Computed values

With TM, we obtain for In2GaAlN2P2 in No. 6 (remark: doubtful: it includes the strain energy of another functional's geometry) a heat of formation of -0.2 eV per atom.
Calculations on Ba4Mg4Al3Ga in I4mm with PET-OMAD-S (machine-learned potential) yield a heat of formation of -0.2 eV per atom.
With DFT-r2SCAN, we obtain for MoPt2Se5Te in No. 8 (remark: doubtful: it includes the strain energy of another functional's geometry) a heat of formation of -0.4 eV per atom.
With MACE-MPA-0 (machine-learned potential), we obtain for WPt2Ni in I4/mmm a heat of formation of -0.3 eV per atom.
Calculations on RhPt2Ge4 in No. 12 with DFT-PBEsol yield a heat of formation of -0.5 eV per atom.
With rVV10, we obtain for a freestanding sheet of Te2As2S in No. 2 (1 layer) a heat of formation of 0.1 eV per atom.
With r2SCAN+rVV10, we obtain for NiAuSn8Sb10 in No. 65 (remark: doubtful: it includes the strain energy of another functional's geometry) a heat of formation of 0.1 eV per atom.
Calculations on W4Te3S5 in Cm with DFT-HSE06 (remark: doubtful: it includes the strain energy of another functional's geometry) yield a heat of formation of -0.6 eV per atom.
With DFT-HSE06, we obtain for Al6AsSb5 in No. 5 a heat of formation of -0.3 eV per atom.
With MACE-MPA-0 (machine-learned potential), we obtain for Mg4CdHgZn2Se8 in Pm a heat of formation of -0.9 eV per atom.
With DFT-PBEsol, we obtain for YNi2B2C in No. 139 a heat of formation of -0.6 eV per atom.
With DFT (LDA), we obtain for NaMg2AlSe2S2 in Fmm2 (remark: doubtful: it includes the strain energy of another functional's geometry) a heat of formation of -1.2 eV per atom.